Calculated properties

At the DFT-PBEsol level, Fe₄Pt₂Pd₃ (space group C2/m) (remark: without LO-TO splitting) shows a highest optical phonon frequency at Γ of 251 cm-1.